compound & system & method & remark & activation barrier from the separately adsorbed reactants [eV] \\
\hline
reaction Ir(Me-amd)(CO)2* + O* → Ir(Me-amd)(CO)* + CO2* on Ir(111) & Me-amd: N,N'-dimethylacetamidinate & RPBE//rev-vdW-DF2 & - & 1.81 \\
CH2CHCHCHO* + O* → CH2CHCHCO* + OH* on Ru(0001) & - & rev-vdW-DF2 & this method missed its lab check & 1.42 \\
CH3C(CH)CH2* + O* → CH3C(CH)CH* + OH* on Mo(321) & - & r2SCAN+rVV10//rev-vdW-DF2 & the same calculation in rev-vdW-DF2 missed its lab check & 1.09 \\
CH3* + O* → CH2* + OH* on Rh(111) & - & rev-vdW-DF2 & this method missed its lab check & 1.31 \\